| Formula | System | Method | Remark | Result |
|---|---|---|---|---|
| wet-etch step in which aqueous OH⁻ breaks the Sc-O bond of the Sc2O3 cluster model Sc(OH)2(H2O)-OSc(OH)2(H2O) | 3 extra explicit H2O, [etchant] = 1 M, hydrolysis pathway | r²SCAN-D4/SMD//B3LYP-D4 | this method missed its lab check; the change with temperature is unreliable; the metal has fewer neighbors than in many solids, so may react far more easily than its film; the metal may hold too few waters; ωB97M-V's barriers on metals are below measured ones; forms with a further bridge, which can be much lower, were left out | log10 of the Eyring rate constant per bond (s⁻¹) at 80 °C and 1 M etchant 5.7 |
| aqueous oxidation of the Si-H bond of SiH(SiH3)2-H (a cluster model of silicon) by H2O2 with HF | 3 extra explicit H2O, preassociated etchant at 1 mol/L, concerted oxidation | r²SCAN-D4/SMD//B3LYP-D4 | this method missed its lab check; the change with temperature is unreliable; B3LYP-D4 and ωB97M-V disagree, so the saddle may be misplaced | log₁₀(k_TST/s⁻¹) per bond (80 °C, [preassociated etchant] = 1 M) -2.9 |
| aqueous cleavage of the Si-N bond of SiF2-NH in the ring SiF2NH(SiH2NH)2 (a cluster model of silicon nitride) by F⁻ | 3 additional explicit water molecules, 1 M etchant, associative mechanism | LC-ωPBE-D3(BJ)/SMD//B3LYP-D4 | this method missed its lab check; the change with temperature is unreliable; ωB97M-V's Si-N barriers are far below those from measured etch rates | log10 of the Eyring rate constant per bond (s⁻¹) at 80 °C and 1 M etchant -0.3 |
| neutral aqueous hydrolysis of Hf(OH)2F–OHf(OH)3 (a cluster mimicking HfO2) at the Hf–O bond | +3 explicit H2O, pure H2O, hydrolysis | PBE0-D3(BJ)/SMD//B3LYP-D4 | this method missed its lab check; the change with temperature is unreliable; the metal has fewer neighbors than in many solids, so may react far more easily than its film; the metal may hold too few waters; ωB97M-V's barriers on metals are below measured ones; forms with a further bridge, which can be much lower, were left out | log10 of the pseudo-first-order Eyring rate constant per bond in s⁻¹ at 80 °C in pure water 5.1; log10 of the pseudo-first-order Eyring rate constant per bond in s⁻¹ at 160 °C in pure water 6.3 |
| aqueous-phase Si–O bond scission in the SiO2 cluster model Si(OH)F2-OSiH3 by HO2⁻ without O–O cleavage in the anion | 3 additional explicit water molecules, 1 M etchant, associative mechanism | PBE0-D3(BJ)/SMD//B3LYP-D4 | this method missed its lab check; the change with temperature is unreliable | log10 of the Eyring rate constant per bond (s⁻¹) at 80 °C and 1 M etchant 0.2 |
| Ge–H bond-breaking reaction between the F⁻ anion and Ge(OH)3-H with water as solvent | 3 additional explicit water molecules, 1 M etchant, associative mechanism | LC-ωPBE-D3(BJ)/SMD//B3LYP-D4 | this method missed its lab check; the change with temperature is unreliable; ωB97M-V's barriers for Ge and SiGe are far above those from measured etch rates | log10 of the Eyring rate constant per bond (s⁻¹) at 80 °C and 1 M etchant -12.0 |
| aqueous oxidation of the Si-Si bond of Si(SiH3)(NH2)(OH)-SiH3 (a cluster model of silicon with nitrogen) by HO2⁻ | stepwise oxidative pathway, 1 M etchant, 3 added explicit waters | r²SCAN-D4/SMD//B3LYP-D4 | this method missed its lab check; the change with temperature is unreliable | log10 of the Eyring rate constant per bond (s⁻¹) at 80 °C and 1 M etchant 8.0 |
| wet-etch step in which aqueous OH⁻ breaks the Sn-O bond of the SnO2 cluster model Sn(OH)3-OSn(OH)3 | 1 further explicit water, etchant at 1 mol/L, hydrolysis | r²SCAN-D4/SMD//B3LYP-D4 | this method missed its lab check; the change with temperature is unreliable; the metal has fewer neighbors than in many solids, so may react far more easily than its film; the metal may hold too few waters; with so few waters the separated reactants lie too high, so the etchant seems too reactive; ωB97M-V's barriers on metals are below measured ones; forms with a further bridge, which can be much lower, were left out | log10 of the Eyring rate constant per bond (s⁻¹) at 80 °C and 1 M etchant 6.2 |
| the aqueous cleavage of the Ge-Si bond of Ge(OH)2F-SiH3 (a cluster model of SiGe) by OH⁻ | 3 further explicit waters, etchant at 1 mol/L, associative path | LC-ωPBE-D3(BJ)/SMD//B3LYP-D4 | this method missed its lab check; the change with temperature is unreliable; ωB97M-V's barriers for Ge and SiGe are far above those from measured etch rates | log10 of the Eyring rate constant per bond (s⁻¹) at 80 °C and 1 M etchant -5.3 |
| the aqueous cleavage of the Al-N bond of Al(OH)2(H2O)-NHAl(OH)2(H2O) (a cluster model of AlN) by HO2⁻ (keeping its O-O bond) | 3 further explicit waters, etchant at 1 mol/L, a path on which the metal first binds the new group | PBE0-D3(BJ)/SMD//B3LYP-D4 | this method missed its lab check; the change with temperature is unreliable; the metal has fewer neighbors than in many solids, so may react far more easily than its film; the metal may hold too few waters; ωB97M-V's barriers on metals are below measured ones; forms with a further bridge, which can be much lower, were left out | log10 of the Eyring rate constant per bond (s⁻¹) at 80 °C and 1 M etchant 2.3 |
| aqueous cleavage of the Si-O bond of Si(CH3)3-OSiH3 (a cluster model of a low-k organosilicate) by water (helped by H2PO4⁻) | microsolvated by 3 additional H2O, c(etchant) = 1 mol/L, direct path without an adduct | ωB97M-V/C-PCM//B3LYP-D4 | this method missed its lab check; the change with temperature is unreliable | log10 of the Eyring rate constant per bond (s⁻¹) at 80 °C and 1 M etchant -10.9; log10 of the Eyring rate constant per bond (s⁻¹) at 160 °C and 1 M etchant -8.0 |
| neutral aqueous hydrolysis of SiH2(OH)–Ge(SiH3)3 (a cluster mimicking SiGe) at the Si–Ge bond | 3 additional explicit water molecules, pure water, associative mechanism | LC-ωPBE-D3(BJ)/SMD//B3LYP-D4 | this method missed its lab check; the change with temperature is unreliable; ωB97M-V's barriers for Ge and SiGe are far above those from measured etch rates | log10 of the pseudo-first-order Eyring rate constant per bond in s⁻¹ at 80 °C in pure water 0.7; log10 of the pseudo-first-order Eyring rate constant per bond in s⁻¹ at 160 °C in pure water 1.6 |
| aqueous cleavage of the Si-F bond of Si(OSiH3)(OH)2-F (a cluster model of fluorinated SiO2) by water | 3 additional explicit water molecules, pure water, associative mechanism | PBE0-D3(BJ)/SMD//B3LYP-D4 | this method missed its lab check; the change with temperature is unreliable | log10 of the pseudo-first-order Eyring rate constant per bond in s⁻¹ at 80 °C in pure water 1.0; log10 of the pseudo-first-order Eyring rate constant per bond in s⁻¹ at 160 °C in pure water 1.5 |
| Ge–Ge bond scission by HF2⁻ in water for the germanium model cluster GeH(GeH3)F–GeH3 | 3 additional explicit water molecules, 1 M etchant, associative mechanism | ωB97M-V/C-PCM//B3LYP-D4 | this method missed its lab check; the change with temperature is unreliable; ωB97M-V's barriers for Ge and SiGe are far above those from measured etch rates | log10 of the Eyring rate constant per bond (s⁻¹) at 80 °C and 1 M etchant -10.5 |
| wet-etch step in which aqueous OH⁻ breaks the Sc-O bond of the Sc2O3 cluster model Sc(OH)F(H2O)-OSc(OH)2(H2O) | 3 extra explicit H2O, [etchant] = 1 M, hydrolysis pathway | ωB97M-V/C-PCM//B3LYP-D4 | this method missed its lab check; the change with temperature is unreliable; the metal has fewer neighbors than in many solids, so may react far more easily than its film; the metal may hold too few waters; ωB97M-V's barriers on metals are below measured ones; forms with a further bridge, which can be much lower, were left out | log10 of the Eyring rate constant per bond (s⁻¹) at 80 °C and 1 M etchant 5.5 |
| aqueous oxidation of the Si-Si bond of SiH3-SiH3 (a cluster model of silicon) by H2O2 with H3O⁺ | 3 extra explicit H2O, preassociated etchant at 1 mol/L, concerted oxidation | r²SCAN-D4/SMD//B3LYP-D4 | this method missed its lab check; the change with temperature is unreliable | log₁₀(k_TST/s⁻¹) per bond (80 °C, [preassociated etchant] = 1 M) -0.5 |
| aqueous cleavage of the Si-O bond of Si(CH2NH2)(OH)2-OSiH3 (a cluster model of a low-k film or a silane's monolayer) by HF2⁻ | 3 additional explicit water molecules, 1 M etchant, associative mechanism | PBE0-D3(BJ)/SMD//B3LYP-D4 | this method missed its lab check; the change with temperature is unreliable | log10 of the Eyring rate constant per bond (s⁻¹) at 80 °C and 1 M etchant 6.0 |
| Si–O bond rupture in Si(OH)3-OH on reaction with HCl in aqueous medium | associative route in 1 M pre-associated etchant with 3 extra explicit solvent waters | ωB97M-V/C-PCM//B3LYP-D4 | this method missed its lab check; the change with temperature is unreliable | log₁₀(k_TST/s⁻¹) per bond (80 °C, [preassociated etchant] = 1 M) 1.1 |
| aqueous cleavage of the Si-Si bond of SiF-Si across the dimer of a nine-atom cage cut from Si(100) and capped with H (a cluster model of silicon) by F⁻ | 3 additional explicit water molecules, 1 M etchant, associative mechanism | LC-ωPBE-D3(BJ)/SMD//B3LYP-D4 | this method missed its lab check; the change with temperature is unreliable | log10 of the Eyring rate constant per bond (s⁻¹) at 80 °C and 1 M etchant 2.1 |
| the aqueous cleavage of the Sn-O bond of Sn(OH)3-OIn(OH)2(H2O) (a cluster model of an oxide of In, Ga, Zn or Sn, such as IGZO or ITO) by F⁻ | 3 further explicit waters, etchant at 1 mol/L, a path on which the metal first binds the new group | LC-ωPBE-D3(BJ)/SMD//B3LYP-D4 | this method missed its lab check; the change with temperature is unreliable; the metal has fewer neighbors than in many solids, so may react far more easily than its film; the metal may hold too few waters; ωB97M-V's barriers on metals are below measured ones; forms with a further bridge, which can be much lower, were left out | log10 of the Eyring rate constant per bond (s⁻¹) at 80 °C and 1 M etchant 7.0 |
| the aqueous cleavage of the B-N bond of B(NH2)(OH)-NHB(NH2)2 (a cluster model of boron nitride) by acid hydrolysis with H3O⁺ | 3 further explicit waters, etchant at 1 mol/L, associative path | ωB97M-V/C-PCM//B3LYP-D4 | this method missed its lab check; the change with temperature is unreliable; probably overstates the barrier, as another protonated group would leave first | log10 of the Eyring rate constant per bond (s⁻¹) at 80 °C and 1 M etchant 4.6; log10 of the Eyring rate constant per bond (s⁻¹) at 160 °C and 1 M etchant 5.9 |
| aqueous cleavage of the Al-O bond of Al(OH)2(H2O)-OSi(OH)3 (a cluster model of a silicate of Al) by HO2⁻ (keeping its O-O bond) | microsolvated by 3 extra waters, 1 mol/L etchant, metal binds the entering ligand first | ωB97M-V/C-PCM//B3LYP-D4 | this method missed its lab check; the change with temperature is unreliable; the metal has fewer neighbors than in many solids, so may react far more easily than its film; the metal may hold too few waters; ωB97M-V's barriers on metals are below measured ones; forms with a further bridge, which can be much lower, were left out | log10 of the Eyring rate constant per bond (s⁻¹) at 80 °C and 1 M etchant 2.5 |
| B–F bond-breaking reaction between [B(OH)F2-F]⁻ and OH⁻ in aqueous medium | 3 extra explicit H2O, [etchant] = 1 M, dissociative mechanism | DLPNO-CCSD(T)/CBS//B3LYP-D4 plus ωB97M-V/SMD solvation | this method missed its lab check; the change with temperature is unreliable; continuum solvation is poor at so high a charge | log10 of the Eyring rate constant per bond (s⁻¹) at 80 °C and 1 M etchant -2.2 |
| aqueous cleavage of the Si-O bond of SiF3-OB(OH)3⁻ (a cluster model of borosilicate glass) by acid hydrolysis with H3O⁺ | 3 additional explicit water molecules, 1 M etchant, associative mechanism | ωB97M-V/C-PCM//B3LYP-D4 | this method missed its lab check; the change with temperature is unreliable | log10 of the Eyring rate constant per bond (s⁻¹) at 80 °C and 1 M etchant 8.0; log10 of the Eyring rate constant per bond (s⁻¹) at 160 °C and 1 M etchant 8.2 |
| aqueous cleavage of the In-O bond of In(OH)2(H2O)-OZn(OH)(H2O)2 (a cluster model of an oxide of In, Ga, Zn or Sn, such as IGZO or ITO) by F⁻ | microsolvated by 3 extra waters, 1 mol/L etchant, metal binds the entering ligand first | ωB97M-V/C-PCM//B3LYP-D4 | this method missed its lab check; the change with temperature is unreliable; the metal has fewer neighbors than in many solids, so may react far more easily than its film; the metal may hold too few waters; ωB97M-V's barriers on metals are below measured ones; forms with a further bridge, which can be much lower, were left out | log10 of the Eyring rate constant per bond (s⁻¹) at 80 °C and 1 M etchant 7.3 |
| cleavage of the Si-N bond in Si(NH2)2(OH)-NHSiH3 (Si3N4 cluster model) by aqueous HF in the presence of HCl | associative route in 1 M pre-associated etchant with 3 extra explicit solvent waters | r²SCAN-D4/SMD//B3LYP-D4 | this method missed its lab check; the change with temperature is unreliable; probably overstates the barrier, as another protonated group would leave first; ωB97M-V's Si-N barriers are far below those from measured etch rates | log₁₀(k_TST/s⁻¹) per bond (80 °C, [preassociated etchant] = 1 M) 8.0 |
| breaking of the Si-N bond in a cluster model of SiCN, Si(NH2)3-N(CH3)SiH3, on reaction with F⁻ in the aqueous phase | 3 additional explicit water molecules, 1 M etchant, associative mechanism | LC-ωPBE-D3(BJ)/SMD//B3LYP-D4 | this method missed its lab check; the change with temperature is unreliable; ωB97M-V's Si-N barriers are far below those from measured etch rates | log10 of the Eyring rate constant per bond (s⁻¹) at 80 °C and 1 M etchant -1.3 |
| Si–N scission of a water-solvated silicon nitride cluster (Si(NHSiH3)2F-NHSiH3) by HF in combination with the H3O⁺ cation | associative route in 1 M pre-associated etchant with 3 extra explicit solvent waters | LC-ωPBE-D3(BJ)/SMD//B3LYP-D4 | this method missed its lab check; the change with temperature is unreliable; ωB97M-V's Si-N barriers are far below those from measured etch rates | log₁₀(k_TST/s⁻¹) per bond (80 °C, [preassociated etchant] = 1 M) 6.4 |
| the aqueous cleavage of the Si-O bond of Si(NH2)(OH)2-OSiH3 (a cluster model of silicon oxynitride) by acid hydrolysis with H3O⁺ | 3 further explicit waters, etchant at 1 mol/L, associative path | ωB97M-V/C-PCM//B3LYP-D4 | this method missed its lab check; the change with temperature is unreliable; probably overstates the barrier, as another protonated group would leave first | log10 of the Eyring rate constant per bond (s⁻¹) at 80 °C and 1 M etchant 8.1; log10 of the Eyring rate constant per bond (s⁻¹) at 160 °C and 1 M etchant 7.3 |
| acid hydrolysis of the B–F bond in [B(OH)3–F]⁻ by H3O⁺ in aqueous solution | 3 extra explicit H2O, [etchant] = 1 M, dissociative mechanism | ωB97M-V/C-PCM//B3LYP-D4 | this method missed its lab check; the change with temperature is unreliable | log10 of the Eyring rate constant per bond (s⁻¹) at 80 °C and 1 M etchant 6.1; log10 of the Eyring rate constant per bond (s⁻¹) at 160 °C and 1 M etchant 7.3 |
| the aqueous cleavage of the Ga-As bond of Ga(OH)2(H2O)-AsH2 (a cluster model of GaAs) by water | 3 further explicit waters, in pure water, hydrolysis | DLPNO-CCSD(T)/CBS//B3LYP-D4 plus ωB97M-V/SMD solvation | this method missed its lab check; the change with temperature is unreliable; rough, as its top isn't a saddle; the metal has fewer neighbors than in many solids, so may react far more easily than its film; the metal may hold too few waters; ωB97M-V's barriers on metals are below measured ones | log10 of the pseudo-first-order Eyring rate constant per bond in s⁻¹ at 80 °C in pure water -1.6; log10 of the pseudo-first-order Eyring rate constant per bond in s⁻¹ at 160 °C in pure water -0.6 |
| the aqueous oxidation of the Si-H bond of Si(SiH3)F2-H (a cluster model of silicon) by peracetic acid | 3 further explicit waters, etchant at 1 mol/L, multistep oxidation | PBE0-D3(BJ)/SMD//B3LYP-D4 | this method missed its lab check; the change with temperature is unreliable | log10 of the Eyring rate constant per bond (s⁻¹) at 80 °C and 1 M etchant 2.9 |